Simulation summary

La2ScFeO6 in P-1, neutral La vacancy, 30-atom cell, from the pure elements by r²SCAN (remark: not the ground state; doubtful) -> formation enthalpy 9.95 eV
Sn4S3Se5 in P3m1, I substituting for Se (site 2 of 5), 1 in 15 by rSCAN -> computed energy gap between occupied and unoccupied states 0.000 eV
LaIr₄Ge₆, film with its surfaces parallel to the (001) planes, ~9 Å thick, indexed on the ordered crystal's axes by r²SCAN -> D(E) averaged from about 0.2 eV below to about 0.2 eV above E_F 0.394 states/eV per atom
Al2BAs3 in I-4m2, neutral As-on-B antisite, 30-atom cell, from the pure elements by HSE06 (remark: doubtful: it includes the strain energy of another functional's geometry) -> formation enthalpy 0.07 eV
Sc₂WBiO₈ in Cmmm, no. 65, nitrogen substituting for oxygen (next to 2 Sc and 1 W), substituted fraction x = 1/16 by mBEEF (remark: doubtful: it includes the strain energy of another functional's geometry) -> energy of substitution 5.11 eV
MoNiAs in P6̄2m, no. 189, (101̄0) facet, 20.6 Å thick film by N12 -> D(E) averaged from about 0.2 eV below to about 0.2 eV above E_F 0.795 states/eV per atom
MgYAu₂Zn₂ in P3̄m1, no. 164, (112̄0) facet, 4.4 Å thick film by HSEsol (remark: doubtful: it includes the strain energy of another functional's geometry) -> E_surf 1.22 J/m2
alpha-VIr, (100) facet, 8.6 Å thick film by HSE12s (remark: doubtful: it includes the strain energy of another functional's geometry) -> E_surf 3.77 J/m2
Ti₂Al₅ in I4/mmm, no. 139, neutral antisite aluminum on the titanium sublattice, cell size N_atoms = 35 by WC -> D(E) averaged from about 0.4 eV below to about 0.4 eV above E_F 0.654 states/eV per atom
Ba₂MgPtO₆ in Fm3̄m, no. 225, neutral barium vacancy, pure-element reservoirs, 30-atom supercell by PBEsol -> formation enthalpy 8.66 eV
YAg₈ in I4/mmm, no. 139, (100) facet, 8.8 Å thick film by SCAN+rVV10 (remark: doubtful: it includes the strain energy of another functional's geometry) -> E_surf 1.20 J/m2
MgScNi₄ in F4̄3m, no. 216, neutral nickel vacancy, cell size N_atoms = 24 by HISS -> D(E) averaged from about 0.4 eV below to about 0.4 eV above E_F 0.453 states/eV per atom
iridium monoboride (IrB), film with its surfaces parallel to the (100) planes, around 8 Å in thickness by HSE06 -> computed band gap 0.00 eV
BaBi₂F₁₂ in P1̄, no. 2, 2D form, 1L by rVV10 -> EA 8.01 eV
BaSrAg₂Au₂Sn₂Se₈ in P2, no. 3 by HSE06 -> computed band gap 1.23 eV
Zr₅Ga₃, film with its surfaces parallel to the (101) planes, around 7 Å in thickness by PBEsol -> D(E) averaged from about 0.2 eV below to about 0.2 eV above E_F 1.279 states/eV per atom